Calculated properties

Compound & Theory & Shortest adsorbate-to-substrate C–Rh bond distance [Å] & Shortest adsorbate-to-substrate O–Rh bond distance [Å] & r(C–H) within the adsorbate [Å] & r(C–C) within the adsorbate [Å] & r(C–O) within the adsorbate [Å] & r(O–H) within the adsorbate [Å] \\
\hline
CH$_2$CHOH adsorbate on Rh(111) & rev-vdW-DF2 & 2.10 & 2.27 & 1.10 & 1.47 & 1.44 & 0.98 \\